Simulation summary

According to PBE0-D3(BJ)//ωB97X-D3(BJ), the gas-phase dissociative electron attachment e⁻ + Te(NH2)(NHtBu) → Te(NHtBu) + NH2⁻ (remark: not checked against measurements) has a thermodynamic threshold (T = 0 K) of 1.64 eV. According to CCSD(T)//ωB97X-D3(BJ), the gas-phase ion-pair formation e⁻ + ReO2Cl3 → ReO2Cl2⁺ + Cl⁻ + e⁻ (remark: not checked against measurements; some of this molecule's thresholds have a large triples correction) has a thermodynamic threshold (T = 0 K) of 7.25 eV. At the PBE0-D3(BJ)//ωB97X-D3(BJ) level, the gas-phase ion-pair formation e⁻ + Co(MeCp)(chd) → Co(MeCp)⁻ + chd⁺ + e⁻ (chd: 1,3-cyclohexadiene) (remark: not checked against measurements; the double hybrid and the other functionals disagree) shows a thermodynamic threshold (T = 0 K) of 9.52 eV. According to CCSD(T)//ωB97X-D3(BJ), the gas-phase ion-pair formation e⁻ + Nb(O)HEt2 → Nb(O)HEt⁻ (rearranged) + C2H5⁺ + e⁻ (remark: not checked against measurements; some of this molecule's thresholds have a large triples correction) has a thermodynamic threshold (T = 0 K) of 9.99 eV. At the r²SCAN-D4//ωB97X-D3(BJ) level, the gas-phase ion-pair formation e⁻ + NbCl5(NHMe2) → NbCl4(NHMe2)⁺ + Cl⁻ + e⁻ (remark: not checked against measurements) shows a thermodynamic threshold (T = 0 K) of 6.57 eV. According to ωB97M-V//ωB97X-D3(BJ), the gas-phase dissociative ionization e⁻ + TaO(OH)(OtBu)2 → TaO(OtBu)2 + OH⁺ + 2 e⁻ (remark: not checked against measurements) has a thermodynamic threshold (T = 0 K) of 18.48 eV. At the PBE0-D3(BJ)//ωB97X-D3(BJ) level, the gas-phase dissociative ionization e⁻ + SeH(OSiMe3) → SeH + OSiMe3⁺ (rearranged) + 2 e⁻ (remark: not checked against measurements) shows a thermodynamic threshold (T = 0 K) of 8.63 eV. At the PBE0-D3(BJ)//ωB97X-D3(BJ) level, the gas-phase ion-pair formation e⁻ + Co(CO)2(NO)(py) → Co(CO)2(py)⁺ + NO⁻ + e⁻ (py: pyridine) (remark: not checked against measurements) shows a thermodynamic threshold (T = 0 K) of 7.37 eV. According to B2GP-PLYP-D3(BJ)//ωB97X-D3(BJ), e⁻ + Nb(t-Bu)F₄ → [Nb(t-Bu)F₄]⁻* → NbF₄ + t-Bu⁻, gas phase (remark: not checked against measurements) has a thermodynamic threshold (T = 0 K) of 2.25 eV. According to ωB97M-V//ωB97X-D3(BJ), the gas-phase dissociative ionization e⁻ + VH(NHMe)3 → VH(NHMe)2⁺ + NHMe + 2 e⁻ (remark: not checked against measurements) has a thermodynamic threshold (T = 0 K) of 10.02 eV. At the B2GP-PLYP-D3(BJ)//ωB97X-D3(BJ) level, the gas-phase dissociative ionization e⁻ + YCp2(SH) → YCp2 + SH⁺ + 2 e⁻ (remark: not checked against measurements) shows a thermodynamic threshold (T = 0 K) of 14.63 eV. According to r²SCAN-D4//ωB97X-D3(BJ), the gas-phase dissociative ionization e⁻ + Fe(C2Me2)(CO)4 → Fe(C2Me2)(CO)3 + CO⁺ + 2 e⁻ (C2Me2: 2-butyne) (remark: not checked against measurements) has a thermodynamic threshold (T = 0 K) of 14.67 eV. According to CCSD(T)//ωB97X-D3(BJ), the HfF₄⁻ + PH₃⁺ ion-pair channel of gas-phase HfF₄(PH₃) under electron impact (remark: not checked against measurements) has a thermodynamic threshold (T = 0 K) of 9.81 eV. At the CCSD(T)//ωB97X-D3(BJ) level, dissociative electron attachment to gas-phase MoF₂Cl₄ yielding MoFCl₄⁻ + F (remark: not checked against measurements; some of this molecule's thresholds have a large triples correction) shows a thermodynamic threshold (T = 0 K) of -1.18 eV. According to ωB97M-V//ωB97X-D3(BJ), the gas-phase dissociative ionization e⁻ + PMe2(SiMe3) → PMe(SiMe3) + CH3⁺ + 2 e⁻ (remark: not checked against measurements) has a thermodynamic threshold (T = 0 K) of 12.82 eV. According to PBE0-D3(BJ)//ωB97X-D3(BJ), the gas-phase dissociative ionization e⁻ + IrCp(vtms) → IrCp⁺ + SiMe3(vinyl) + 2 e⁻ (vtms: vinyltrimethylsilane) (remark: not checked against measurements) has a thermodynamic threshold (T = 0 K) of 9.99 eV.